HSE06@PBE predicts that a sheet of WSSe (two layers, turned 180°, S over a hollow) has a calculated energy gap of 1.57 eV.
DFT (PBEsol) gives Au₂NaCs (space group P4/mmm) a calculated energy gap of 0.00 eV.
AM05 gives Mo₂Ti₂CN (space group Imm2) a calculated energy gap of 0.00 eV.
HSE06 hybrid DFT predicts that a sheet of PtSSe has a calculated energy gap of 2.28 eV.